Simulation summary

We ran r2SCAN on HfRu3Zr2 in P4/mmm and found that its average Bader volume of Hf is 13.0 Å³, its average Bader volume of Zr is 13.0 Å³ and its average Bader volume of Ru is 21.3 Å³.

In the lab, KCl (Fm-3m) shows a band gap of 8.4 eV (direct). When rock-salt KCl in Fm-3m is calculated with GW (G0W0@r2SCAN), the theoretical band gap is 8.60 eV.

We ran r2SCAN on AsN2SZr4 in P-6m2 and found that its EFG Vzz (As) is -1.86 ×10²¹ V/m², its asymmetry parameter of the electric field gradient at As is 0.00, its size of the As NMR quadrupolar coupling CQ is 14.0 MHz, its frequency of the uppermost As NQR line is 6.98 MHz, its EFG Vzz (N) is -0.06 ×10²¹ V/m² and its asymmetry parameter of the electric field gradient at N is 0.00.

When ClCuK4O15V5 in P4 is calculated with r2SCAN, the ab-plane effective electron mass is 14 mₑ.